DFT results

1. Ta7NbC8 in P2/m, neutral V_Ta defect (site 3 of 5), 32-atom cell: r2SCAN meta-GGA mean radial shift ⟨Δr⟩ of the defect's first neighbours (negative if inward) 0.056 Å, maximum host-atom displacement 0.079 Å
2. Au2Zn2In in P4/mbm, neutral In_Zn defect, 30-atom cell: r2SCAN meta-GGA mean radial shift ⟨Δr⟩ of the defect's first neighbours (negative if inward) 0.085 Å, maximum host-atom displacement 0.132 Å
3. Sc4AgZn5 in P4/mmm, neutral Sc-on-Zn antisite (site 3 of 3), 40-atom cell: r2SCAN meta-GGA mean radial shift ⟨Δr⟩ of the defect's first neighbours (negative if inward) 0.122 Å, maximum host-atom displacement 0.167 Å
4. ZrCu7Al5 in Cm, neutral Al vacancy (next to 4 Al, 6 Cu and 2 Zr), 26-atom cell: r2SCAN meta-GGA mean radial shift ⟨Δr⟩ of the defect's first neighbours (negative if inward) -0.047 Å, maximum host-atom displacement 0.144 Å
5. KTl in Cmce, neutral V_Tl defect (4-fold site), 24-atom cell: r2SCAN meta-GGA (remark: doubtful: a label or description may not fit the structure that was computed) mean radial shift ⟨Δr⟩ of the defect's first neighbours (negative if inward) -0.562 Å, maximum host-atom displacement 1.777 Å
6. Pb3SnS4 in Pm, neutral V_S defect (site 4 of 4), 32-atom cell: rVV10 mean radial shift ⟨Δr⟩ of the defect's first neighbours (negative if inward) -0.113 Å, maximum host-atom displacement 0.295 Å
7. TiTa2VSi8 in C2, neutral Ti_Si defect (next to 2 Si, 4 Ta and 2 V), 36-atom cell: r2SCAN meta-GGA mean radial shift ⟨Δr⟩ of the defect's first neighbours (negative if inward) 0.007 Å, maximum host-atom displacement 0.285 Å
8. Ga4BAs5 in R3m, neutral V_Ga defect (site 3 of 4), 70-atom cell: r2SCAN meta-GGA mean radial shift ⟨Δr⟩ of the defect's first neighbours (negative if inward) -0.294 Å, maximum host-atom displacement 0.317 Å
9. AgCu5 in P4/mmm, neutral V_Cu defect (site 1 of 3), 54-atom cell: r2SCAN meta-GGA mean radial shift ⟨Δr⟩ of the defect's first neighbours (negative if inward) -0.035 Å, maximum host-atom displacement 0.065 Å
10. Ba2Pd6AlB in C2/m, neutral V_Ba defect, 30-atom cell: DFT (PBEsol) mean radial shift ⟨Δr⟩ of the defect's first neighbours (negative if inward) -0.108 Å, maximum host-atom displacement 0.459 Å
11. Cd5ZnS4Se2 in P3m1, neutral S vacancy (site 4 of 4), 36-atom cell: r2SCAN meta-GGA mean radial shift ⟨Δr⟩ of the defect's first neighbours (negative if inward) -0.418 Å, maximum host-atom displacement 0.789 Å
12. GaAlBi2 in R3m, neutral V_Ga defect, 28-atom cell: r2SCAN meta-GGA mean radial shift ⟨Δr⟩ of the defect's first neighbours (negative if inward) -0.317 Å, maximum host-atom displacement 0.332 Å